First-principles data

DFT-PBEsol predicts that Ta$_{4}$C$_{3}$ [R3m, #160] has a DOS within ~0.2 eV of E$_{F}$ of 0.257 states/eV per atom.